{"formula": "rhombohedral silver bismuth diselenide", "sg": "No. 166", "case": "vanadium dopant on a Bi site, in the growth limit that most favours this defect", "xc": "r²SCAN with HSE06 band edges", "E_form (E_F at midgap) [eV]": 0.87}
{"formula": "Ba2MgBiSb", "sg": "Cmc21", "case": "Li on Mg's site", "xc": "HSE06", "(0/1-) acceptor level above the valence band [eV]": 0.02, "(0/1-) acceptor level below the conduction band [eV]": 1.17}
{"formula": "Bi2Co2NbSc", "sg": "No. 31", "case": "(001) slab, terminated by a half layer of Co, with Co and NbBi beneath, from the bulk band edges", "xc": "r2SCAN", "CBM depth below vacuum [eV]": 2.98}
{"formula": "zinc tetraphosphide", "sg": "No. 92", "case": "P vacancy defect, 8b lattice site, (x, y, z) = (0.01, 0.9, 0.13), growth limit where this defect forms most easily", "xc": "r²SCAN with HSE06 band edges", "remark": "further charges may be stable", "E_form (E_F at midgap) [eV]": 0.97}